compound & theory & remark & Gibbs adsorption energy within the harmonic approximation at 200 °C and 10 Pa [eV] & Gibbs adsorption energy within the harmonic approximation at 300 °C and 10 Pa [eV] & Gibbs adsorption energy within the harmonic approximation at 400 °C and 10 Pa [eV] \\
\hline
AlH2(EtCp) adsorbed on Al-terminated Ni2Al3(10-11) & r2SCAN+rVV10//rev-vdW-DF2 & the same calculation in rev-vdW-DF2 missed its lab check on binding energies; an adsorbate's ring lies on the surface, and has nearly left its metal & -1.17 & -0.83 & -0.49 \\